Simulation summary

Si2GeSn in R3m, C substituting for Sn (site 1 of 2), 1 in 8 | PBEsol | ΔE_sub 1.61 eV
inverse spinel NiFe2O4 in Imma | HSE12s | calculated widest band gap in the vicinity of the Fermi level 3.257 eV | calculated E_LUMO − E_HOMO 3.257 eV | highest spin moment of any atom 4.313 μ_B [experiment: NiFe2O4 (Fd-3m): ordered moment 4.73 μB (for Fe, octahedral site, neutron diffraction)]
B₃Nb₂ in #63 | r2SCAN+SOC | electronic density of states near the Fermi level (within about 0.2 eV) 0.269 states/eV per atom
Cu₂S₂SiTe₂Zn in #5, Se-on-S substitution (Se(S)), site fraction 1/8 | r2SCAN+D3(BJ) | ΔE_sub 0.45 eV
MnPt8 in I4/mmm, neutral Mn-on-Pt antisite (next to 2 Mn and 10 Pt), 27-atom cell | r2SCAN (remark: doubtful) | cell spin magnetic moment 19.64 μ_B
BiGeSbSe₄ in #6 | r2SCAN+rVV10 | conduction-band effective mass 1.01 m₀
Cu₃F₈Zn in #8 | LDA+U | electronic density of states near the Fermi level (within about 0.4 eV) 0.001 states/eV per atom | highest spin moment of any atom 0.838 μ_B
FeLiO₆Pb₂ in #146, neutral vacancy on the Li sublattice (V(Li)), supercell size: 40 atoms, reference: pure elements | r2SCAN (remark: doubtful) | ΔE_f 3.63 eV
Ti3MnRh2 in P4/mmm, neutral Mn vacancy, 24-atom cell | r2SCAN | average outward displacement of the defect's nearest neighbors -0.036 Å | maximum atomic displacement in the host lattice 0.063 Å
Al₂HgSeTe₃ in #1, neutral Se antisite on the Te site (Se(Te)) (site 1 of 3), supercell size: 35 atoms, reference: pure elements | AM05 (remark: doubtful: it includes the strain energy of another functional's geometry) | ΔE_f -0.47 eV
CoIr₃Ru in #12 | HSE06 (remark: doubtful: it includes the strain energy of another functional's geometry) | E_f -0.02 eV per atom
H₂SSr₂ in #164 | r2SCAN | single-crystal elastic constant C44 32.83 GPa | ν_H 0.224 | polycrystalline P-wave velocity 5.024 km s⁻¹ | transverse wave speed c_T in a polycrystalline solid 2.998 km s⁻¹ | Debye temperature (elastic) 356.8 K